First-principles data

## In3Ca7O2 (No. 65), neutral vacancy on the In sublattice (V_{In}) (next to 10 Ca and 2 In), 24-atom simulation cell, with respect to the elemental phases
LDA results
remark: doubtful: it includes the strain energy of another functional's geometry
energy of formation: 2.59 eV

## Zn6BeS4Te3 (No. 8), neutral vacancy on the Te sublattice (V_{Te}) (next to 2 Be and 2 Zn), 28-atom simulation cell, with respect to the elemental phases
r2SCAN results
energy of formation: 3.36 eV

## V2MgP2O10 (No. 12), neutral vacancy on the O sublattice (v_{O}) (site 1 of 4), 30-atom simulation cell, with respect to the elemental phases
r2SCAN results
energy of formation: 3.97 eV

## Al2Ga3N2As3 (No. 8), neutral vacancy on the Ga sublattice (V_{Ga}) (site 3 of 3), 40-atom simulation cell, with respect to the elemental phases
MACE-MPA-0 (machine-learned potential) results
remark: doubtful: it relaxed to a cell whose proportions differ from the given one's by over 8%
energy of formation: 1.45 eV

## ordered CdS0.5Se0.5 (No. 2), neutral vacancy on the S sublattice (V_{S}) (site 1 of 2), 36-atom simulation cell, with respect to the elemental phases
r2SCAN results
remark: doubtful
energy of formation: 2.55 eV

## ZrTi2V3C6 (P-1), neutral C vacancy (next to 2 Ti, 3 V and 1 Zr), 24-atom cell, from the pure elements
r2SCAN+SOC results
remark: doubtful: it includes the strain energy of another functional's geometry
energy of formation: 0.40 eV

## Al9Cu2Ni2Pt2 (No. 164), neutral vacancy on the Ni sublattice (V_{Ni}), 45-atom simulation cell, with respect to the elemental phases
r2SCAN+rVV10 results
energy of formation: 2.35 eV

## Ca2MgZn4Ge3 (P-4m2), neutral Ca vacancy, 30-atom cell, from the pure elements
PET-MAD-S 1.6 (machine-learned potential) results
energy of formation: 2.51 eV